Q: What does r2SCAN+rVV10 give for the band of the bend of CH bonded to two C and Ru (the 2nd highest in wavenumber of 5 such; one mode per cell) at the reacting site before the step O-Ru(C5H5)* + H2O + H2O → O-Ru(OH)* + CpH + H2O (earlier: RuCp2 binds at O-H and loses Cp as CpH) on α-cristobalite SiO2(101) with a single-silanol density of 4.9 nm⁻² (A_cell = 1.6 nm²) (remark: not checked against measurements)?
A: The IR band intensity per simulation cell (electric field along the surface normal) is 0.0 km/mol.